DFT (PBEsol) run on trigonal CaAl₂PbSi (calcium aluminum lead silicide) (space group P3m1, No. 156), (112̄0) facet, 8.7 Å film (remark: doubtful: it includes the strain energy of another functional's geometry) finished: E_surf = 0.66 J/m2